First-principles data

Formula  System  Theory  Minimum Si-Ir distance between adsorbate Si and surface Ir [angstrom]
SiH2Cl2(ads) on clean Ir(111)  coverage 0.98 per nm², reacted: split into SiCl2 (on Ir) and 2 × H (on Ir), 2 Si-H bonds opened  vdW-DF2  2.37